DFT results

Ca<sub>3</sub>Ag<sub>2</sub>Ga (P4/mmm) / DFT (LDA) / bulk modulus B<sub>0</sub>: 48 GPa
TaAg<sub>2</sub>Pt<sub>2</sub> (Cm) / SevenNet-0 (machine-learned potential) / bulk modulus B<sub>0</sub>: 190 GPa
Ca<sub>2</sub>GaGeAs (P2<sub>1</sub>/m) / PET-OMAD-S (machine-learned potential) / bulk modulus B<sub>0</sub>: 35 GPa
ScPdP (P-62m) / DFT-PBEsol / bulk modulus B<sub>0</sub>: 152 GPa
Ti<sub>6</sub>Ni<sub>3</sub>AgAl<sub>2</sub> (I4mm) / MACE-MPA-0 (machine-learned potential) / bulk modulus B<sub>0</sub>: 128 GPa
Cu5Zn6 (Immm) / DFT-PBEsol / bulk modulus B<sub>0</sub>: 121 GPa
Fe<sub>2</sub>PtNi (R-3m) / MACE-MPA-0 (machine-learned potential) / bulk modulus B<sub>0</sub>: 192 GPa
ScBi<sub>2</sub>SbSe<sub>6</sub> (Cm) / rVV10 / bulk modulus B<sub>0</sub>: 36 GPa
Ba<sub>2</sub>MgZn<sub>3</sub>Si<sub>4</sub> (P-4m2) / DFT-PBEsol / bulk modulus B<sub>0</sub>: 64 GPa
LaV<sub>6</sub>Sn<sub>6</sub> (P6/mmm) / SevenNet-l3i5 (machine-learned potential) / bulk modulus B<sub>0</sub>: 122 GPa
V<sub>2</sub>Ni<sub>3</sub> (Cmcm) / MACE-MPA-0 (machine-learned potential) / bulk modulus B<sub>0</sub>: 180 GPa
K<sub>2</sub>HfH<sub>6</sub> (P-62m) / DFT-PBEsol / bulk modulus B<sub>0</sub>: 40 GPa
Rh<sub>2</sub>PdZn<sub>3</sub> (P4/mmm) / DFT-PBEsol / bulk modulus B<sub>0</sub>: 189 GPa
NbAg<sub>3</sub> (Fm-3m) / PET-OMAD-S (machine-learned potential) / bulk modulus B<sub>0</sub>: 141 GPa
Ti<sub>3</sub>CrCuTe<sub>8</sub> (R3m) / SevenNet-l3i5 (machine-learned potential) / bulk modulus B<sub>0</sub>: 36 GPa
LaPt4 (I4/mmm) / DFT-r2SCAN / bulk modulus B<sub>0</sub>: 159 GPa